Calculated properties

Bi adatom at a close-packed Al(100) step was studied in transition-state theory on RPBE with r²SCAN+rVV10's prefactor (remark: the same calculation in r2SCAN+rVV10 missed its lab check on barriers), where its Γ_hop per path on the terrace at 25 °C equals 1100 s⁻¹, its Γ_hop per path on the terrace at 100 °C equals 72000 s⁻¹, its Γ_hop per path on the terrace at 250 °C equals 8.8e+06 s⁻¹ and its Γ_hop per path on the terrace at 400 °C equals 1.3e+08 s⁻¹.
Within transition-state theory on r²SCAN+rVV10 with RPBE's prefactor, a lone Zr adatom at a square-microfaceted A step on Ni(111) (remark: this method missed its lab check on barriers; only a scale, as the barrier is under 3 kT) is found to have a Γ_hop per path on the terrace at 25 °C of 1.6e+11 s⁻¹, a Γ_hop per path on the terrace at 100 °C of 2.7e+11 s⁻¹, a Γ_hop per path on the terrace at 250 °C of 4.8e+11 s⁻¹ and a Γ_hop per path on the terrace at 400 °C of 6.7e+11 s⁻¹.
a lone Zr adatom at a square-microfaceted A step on Pd(111) was studied in transition-state theory on PBEsol (remark: the same calculation in r2SCAN+rVV10 missed its lab check on barriers; the adatom is metastable, as it's lower once it enters or rearranges the surface), where its Γ_hop per path on the terrace at 25 °C equals 6.8e+10 s⁻¹ and its Γ_hop per path on the terrace at 100 °C equals 1.4e+11 s⁻¹.
Within transition-state theory on PBEsol, a lone Mg adatom on stepped Rh(111) at the B step (triangular microfacet) (remark: the same calculation in r2SCAN+rVV10 missed its lab check on barriers) is found to have a Γ_hop per path on the terrace at 25 °C of 9.9e+10 s⁻¹.
Within transition-state theory on r²SCAN+rVV10, a lone W adatom at a square-microfaceted A step on Os(0001) (remark: this method missed its lab check on barriers) is found to have a Γ_hop per path on the terrace at 25 °C of 0.55 s⁻¹, a Γ_hop per path on the terrace at 100 °C of 190 s⁻¹, a Γ_hop per path on the terrace at 250 °C of 150000 s⁻¹ and a Γ_hop per path on the terrace at 400 °C of 6.3e+06 s⁻¹.
Within transition-state theory on PBEsol with r²SCAN+rVV10's prefactor, a single Cu adatom at an A step (with a square microfacet) of Zn(0001) (remark: the same calculation in r2SCAN+rVV10 missed its lab check on barriers; the adatom is metastable, as it's lower once it enters or rearranges the surface; only a scale, as the barrier is under 3 kT) is found to have a Γ_hop per path on the terrace at 25 °C of 2.5e+11 s⁻¹, a Γ_hop per path on the terrace at 100 °C of 3.9e+11 s⁻¹, a Γ_hop per path on the terrace at 250 °C of 6.5e+11 s⁻¹ and a Γ_hop per path on the terrace at 400 °C of 8.7e+11 s⁻¹.